First-principles data

- strontium titanium ruthenium oxide (Sr₂TiRuO₆) [P4/mmm], Sc(Sr), 1 in every 8 substituted: GGA-PBE (remark: doubtful) DOS near EF (about ±0.4 eV) 0.428 states/eV per atom
- Ti₂CN [R3̄m]: GGA-PBE DOS near EF (about ±0.4 eV) 0.318 states/eV per atom
- cobalt nickel silicide (CoNiSi₄) [R3̄m], Mn(Co), 1 in every 4 substituted: WC DOS near EF (about ±0.4 eV) 0.294 states/eV per atom
- barium iron niobium oxide (Ba₂FeNbO₆) [P4/mmm], N(O) (next to 2 Nb), doped with 16.7% nitrogen: GGA-PBE DOS near EF (about ±0.4 eV) 0.289 states/eV per atom, spin polarization around the Fermi energy -22.42 %, net spin magnetic moment per cell 3.432 μB, max. atomic spin moment ms 2.818 μB
- intermetallic Ru₂Co₃AgAl₆ [P3̄m1], Cd(Al) (next to 3 Ag, 6 Al, 4 Co and 1 Ru), doped with 16.7% cadmium: GGA-PBEsol DOS near EF (about ±0.4 eV) 0.617 states/eV per atom, spin polarization around the Fermi energy -13.82 %, net spin magnetic moment per cell 0.752 μB, max. atomic spin moment ms 0.631 μB
- tantalum niobium nitride (TaNbN₂) [Imm2], O(N) (next to 4 Nb and 2 Ta), 1 in every 16 substituted: r2SCAN meta-GGA DOS near EF (about ±0.4 eV) 0.080 states/eV per atom
- niobium chromium aluminum carbide (NbCrAlC) [P6₃mc], Ge(C), 1 in every 8 substituted: DFT-LDA DOS near EF (about ±0.4 eV) 0.621 states/eV per atom
- SnSi₃C₂Ge₂ [P3m1], Ga(Sn), 1 in every 4 substituted: GGA-PBEsol DOS near EF (about ±0.4 eV) 0.128 states/eV per atom
- calcium lanthanum silicide (Ca₃LaSi₈) [P4̄m2]: r2SCAN meta-GGA DOS near EF (about ±0.4 eV) 0.265 states/eV per atom
- tungsten molybdenum nitride (WMoN₂) [P3m1], Ta(Mo) (site 1 of 2), doped with 25% tantalum: r2SCAN meta-GGA DOS near EF (about ±0.4 eV) 0.316 states/eV per atom
- MoReS₂Te₂ [Imm2]: GGA-PBEsol DOS near EF (about ±0.4 eV) 0.418 states/eV per atom
- In₂V₂O₃S₃ [C2]: GGA-PBE DOS near EF (about ±0.4 eV) 0.391 states/eV per atom, spin polarization around the Fermi energy 80.83 %, max. atomic spin moment ms 1.373 μB